| Formula | Symmetry | System | Functional | Remark | a_iso(³⁵Cl) [MHz] | b(³⁵Cl) (with A∥ = a + 2b) [MHz] |
|---|---|---|---|---|---|---|
| α-aluminum oxide | R-3c, #167 | Cl_O-N_O pair, charge +1, spin 1/2, about C1 symmetry, nucleus: Cl with 4 Al at 2.15 to 2.32 Å, part of the defect, 2.61 Å from the atom with the most spin | HSE06 | the isotropic part lacks core polarization; in a test radical the isotropic part was over 25% off the all-electron value | 35.2 | 10.4 |